| compound | space group | system | method | result |
|---|---|---|---|---|
| LiMnOs3 | P-3m1 | - | DFT-r2SCAN | ρ_calc 14.44 g/cc |
| FeNi3As8 | P2/m | - | DFT-r2SCAN | magnetic moment per atom 0.00 Bohr magnetons per atom |
| Y6Fe3Ni | R-3m | (0001) surface | DFT-r2SCAN | surface energy 0.78 J m⁻² |
| Rh3F4 | P-3 | compare: mixture | BEEF-vdW | formation energy calculated with the BEEF-vdW functional -1.108 eV per atom; BEEF-vdW ensemble standard deviation of the formation energy 0.226 eV per atom; spread in the energy relative to the mixture of competing phases 33 meV per atom; fraction of the ensemble in which it is lower in energy than the mixture of competing phases 0.00 % |